DFT results

reaction tmm* → CH2CCH2* + CH2* on Cu(111), tmm: trimethylenemethane; harmonic transition-state theory on r²SCAN+rVV10//rev-vdW-DF2 (remark: the same calculation in rev-vdW-DF2 missed its lab check on barriers; the saddle has no imaginary mode on a rigid slab); log₁₀ of the forward rate constant k$_{f}$ (s⁻¹) at 200 °C: -6.7; log₁₀ of the forward rate constant k$_{f}$ (s⁻¹) at 300 °C: -3.3; log₁₀ of the forward rate constant k$_{f}$ (s⁻¹) at 400 °C: -0.9; log10 k$_{b}$ (s⁻¹ per site, unit coverages) at 300 °C: 10.1
amorphous Si$_{2}$N$_{2}$O with surface coverages of 1.7 nm⁻² for NH$_{2}$, 3.4 nm⁻² for OH and 3.4 nm⁻² for NH, reaction N-H* + GeH4 → N-GeH3* + H2, in-plane cell area 1.18 nm², pressure of the gas 10 Pa; transition-state theory on HSE06-D3(BJ)//r²SCAN+rVV10 (remark: r2SCAN+rVV10 missed its lab check on sticking probabilities; its edge-sharing tetrahedra may be unusually reactive; one patch of a glass that a learned potential made; the slab has a lower form; with estimated vibrations); log10 of the first-order rate constant for reaction of the adsorbed species, in s⁻¹, at 250 °C: -6.2
H atom loss from gaseous YH$_{3}$ to form YH$_{2}$; r²SCAN-D4//ωB97X-D3(BJ) (remark: not checked against measurements); BDE at 0 K: 2.93 eV
one Cu atom on free-standing pristine monolayer InSe; RPBE on r²SCAN+rVV10 geometries (remark: not checked against measurements; may not be converged); through-plane migration barrier across the sheet from the deepest site: 0.77 eV
methylated amorphous SiO$_{2}$ with 2.8 Si-CH$_{3}$/nm² and 1.4 OH/nm² (model of SiOCH), reaction O-H* + SiH4 → O-SiH3* + H2, supercell area of 1.45 nm²; rev-vdW-DF2//r²SCAN+rVV10 (remark: not checked against measurements; one patch of a glass that a learned potential made; the slab may have a lower form); E(adsorbed products) − E(separated reactants): -0.96 eV; reaction energy between isolated reactants and isolated products: -0.92 eV; energy required to desorb the gaseous product: 0.05 eV
gas-phase oxidative addition Ir(MeCp) + NH3 → IrH(MeCp)(NH2); transition-state theory with Eckart tunneling on r²SCAN-D4//ωB97X-D3(BJ) (remark: the same calculation in ωB97M-V missed its lab check on rates; in ωB97M-V at 300 °C it's limited by collisions, so only an upper bound; needs a change of spin, so may be far slower; overstated, as the saddle lies below the reactants; may be far slower at low pressure; strong spin-orbit coupling is left out); log10 of the high-pressure-limit rate constant (cm³ molecule⁻¹ s⁻¹) for the triplet pathway at 100 °C: -9.3; log10 of the high-pressure-limit rate constant (cm³ molecule⁻¹ s⁻¹) for the triplet pathway at 200 °C: -9.2; log10 of the high-pressure-limit rate constant (cm³ molecule⁻¹ s⁻¹) for the triplet pathway at 300 °C: -9.2; log10 of the high-pressure-limit rate constant (cm³ molecule⁻¹ s⁻¹) for the triplet pathway at 400 °C: -9.1
interstitial H at the RuAl(110)/Ta-terminated WC-type TaN(0001) interface, energetically preferred site, 1.51 nm² of interface per solute atom, 6:10 surface cells matched at 24.7°, mismatch strain of 1.6% and -0.5% taken up by TaN; r2SCAN (remark: an idealized interface, with no sites tried inside the TaN); d$_{min}$(H-Ru) at the H solute: 1.86 Å; d$_{min}$(H-Ta) at the H solute: 1.94 Å; d$_{min}$(H-Al) at the H solute: 2.53 Å; net atomic charge of the H solute (Bader): -0.60 e; Voronoi cell volume of the H solute: 9.4 Å^3
a-WO$_{3}$ with 4.1 OH/nm² (W native oxide model), inhibitor layer of butanethiol (bound by BuSH + OH* → C4H9S* + H2O), supercell area of 1.46 nm²; rev-vdW-DF2//r²SCAN+rVV10 (remark: r2SCAN+rVV10 missed its lab check on layers' densities and losses; one patch of a glass that a learned potential made; this layer may not form); reaction energy per additional molecule on increasing the coverage from 0 to 0.7 nm⁻²: -0.10 eV; reaction energy per additional molecule on increasing the coverage from 0.7 to 1.4 nm⁻²: -0.06 eV; reaction energy per additional molecule on increasing the coverage from 1.4 to 2 nm⁻²: 0.07 eV; reaction energy per additional molecule on increasing the coverage from 2 to 2.7 nm⁻²: 0.27 eV; reaction energy per additional molecule on increasing the coverage from 2.7 to 3.4 nm⁻²: 0.30 eV
gaseous In(NH3)⁻, triplet, in loosely held pieces, anion of: ammineindium; ωB97X-D3(BJ); zero-point energy correction: 0.971 eV; lowest vibrational frequency in the harmonic approximation: 95 cm-1; ω$_{max}$ (harmonic): 3598 cm-1
the gas-phase reaction TaCl4(NEtMe) → TaHCl4 + MeN=CHMe; r²SCAN-D4//PBE0-D3(BJ) (remark: not checked against measurements); heat of reaction at 298 K (ΔH, negative if exothermic): 192.1 kJ/mol
CN/δ-Ni$_{2}$Si(100), Ni-terminated surface (lattice constants c > a > b), A = 1.05 nm²; optB88-vdW//rev-vdW-DF2 (remark: not checked against measurements; the surface itself rearranges; at best metastable in rev-vdW-DF2); integral formation energy per adsorbate at 9.6 nm⁻² coverage, vs. CH$_{4}$(g), NH$_{3}$(g) and H$_{2}$(g): 2.81 eV
OH-covered Cu$_{2}$O(100) (5.6 bridging OH per nm²), a model for native Cu oxide, reaction [C2H3O2]* + MoCl5 → Cl* + [C2H3O2]MoCl4* at a full inhibitor layer of acetic acid (bound by AcOH + OH* → C2H3O2* + H2O; 5.6 per nm²), less one molecule per cell,, supercell area of 1.43 nm²; r²SCAN+rVV10 (remark: not checked against measurements; in the adsorbed product the ligand only bridges to the surface); E(adsorbed products) − E(separated reactants): -1.87 eV
dissociation of adsorbed CH$_{2}$CHCCH into adsorbed CHCHCCH and H on Ru(10-11); harmonic transition-state theory on rev-vdW-DF2 (remark: this method missed its lab check on barriers); log₁₀ of the forward rate constant k$_{f}$ (s⁻¹) at 200 °C: 10.8; log₁₀ of the forward rate constant k$_{f}$ (s⁻¹) at 300 °C: 11.2; log₁₀ of the forward rate constant k$_{f}$ (s⁻¹) at 400 °C: 11.5; log10 k$_{b}$ (s⁻¹ per site, unit coverages) at 300 °C: 7.0; log10 of the probability of reaction per surface impingement from the gas at 300 °C: 0.0
the gas-phase ion-pair formation e⁻ + SnMe3(acac) → SnMe3⁺ + acac⁻ + e⁻, acac: acetylacetonato; ωB97M-V//ωB97X-D3(BJ) (remark: not checked against measurements); thermodynamic energy threshold E$_{thr}$ at 0 K: 6.87 eV
Si, Zn–Ge complex ($\mathrm{Zn_{Si}}$–$\mathrm{Ge_{Si}}$), charge -1, spin 1/2, about Cs symmetry, nucleus: Ge with 3 Si at 2.38 to 2.39 Å and 1 Zn at 2.55 Å, part of the defect and with the most spin; r²SCAN on HSE06 geometries (remark: sensitive to the k-mesh); site spin magnetisation (Voronoi-cell integration): 0.274 electrons
non-crystalline InGaZnO$_{4}$, Ga atom (bonded to 4 O; 2.71 Å from the defect) at interstitial H (charge -1; as a hydroxyl; nearest metals Ga at 2.5 Å, Ga at 2.7 Å, In at 2.8 Å, Ga at 3.2 Å and Zn at 3.2 Å); LAK on r²SCAN geometries (remark: such values missed their lab check; a learned potential made the glass; it may ionize in a larger cell; metals trap two of the electrons, and in HSE06 such forms are almost never as stable as charge +1; includes a lasting rearrangement of the glass); ⁷¹Ga quadrupole coupling constant (C_Q): 12.6 MHz